Computed values

amorphous InGaZnO_x (In/Ga/Zn molar ratio 1/4/1), O atom (neighbours Ga at 1.87 Å (which has 4 O), Ga at 1.92 Å (4 O), Ga at 1.93 Å (3 O); 2.7 Å from the defect) at an O vacancy holding one H (charge 0; as H on metal; the missing O was bonded to 1 In and 2 Ga; nearest metals Ga at 1.7 Å, In at 2.2 Å, Ga at 2.9 Å, Ga at 3.2 Å and Ga at 3.6 Å) by HSE06 on r²SCAN geometries (remark: a learned potential made the glass; it may ionize in a larger cell; this form is never the stable one in HSE06) -> atomic s spin population ρ$_s$ in the PAW sphere 0.017 electrons, spin-up minus spin-down p occupancy of the atom's PAW sphere 0.067 electrons
amorphous InGaZnO4 of low density (5.24 g/cm³), Zn atom (neighbours O at 1.92, 1.92 and 1.96 Å; nearest metal Ga at 2.66 Å; 2.22 Å from the defect) at an O vacancy holding one H (charge 0; as H on metal; the missing O was bonded to 2 In and 2 Zn; nearest metals In at 2.0 Å, Zn at 2.2 Å, Zn at 2.2 Å, In at 2.2 Å and Ga at 2.7 Å) by LAK on r²SCAN geometries (remark: a learned potential made the glass; it may ionize in a larger cell; this form is never the stable one in HSE06) -> atomic s spin population ρ$_s$ in the PAW sphere 0.035 electrons, spin-up minus spin-down p occupancy of the atom's PAW sphere 0.041 electrons, local d spin magnetization in the PAW sphere 0.032 electrons
amorphous Ga-Zn oxide (Ga:Zn = 1:2), O atom (neighbours Ga at 1.84 Å (which has 4 O), Zn at 1.92 Å (3 O), Zn at 1.93 Å (4 O); 2.74 Å from the defect) at an O vacancy with one H 2.1 Å away (charge 0; as H on metal; the missing O was bonded to 1 Ga and 3 Zn; the metals nearest to the vacant site are Ga at 1.7 Å, Zn at 2.1 Å, Zn at 2.4 Å, Zn at 2.4 Å and Zn at 3.3 Å) by LAK on r²SCAN geometries (remark: a learned potential made the glass; it may ionize in a larger cell; this form is never the stable one in HSE06) -> atomic s spin population ρ$_s$ in the PAW sphere 0.012 electrons, spin-up minus spin-down p occupancy of the atom's PAW sphere 0.047 electrons